First-principles data

Formula; Symmetry; Theory; Exfoliation energy (E_exf) [meV/Å²]; Energy of exfoliation [meV/atom]; Depth of the monolayer valence band maximum below the vacuum level [eV]
PaHSe2; R3m; r2SCAN+rVV10; 18.8; 61; 6.85